DFT results

CsS2Yb (P6_3/mmc, No. 194) by DFT (r2SCAN) (remark: 4f levels left out) -> GH 29.18 GPa, Young's modulus (Voigt–Reuss–Hill average) 72.81 GPa, elastic tensor component C11 88.38 GPa, elastic tensor component C12 28.65 GPa, elastic tensor component C13 25.28 GPa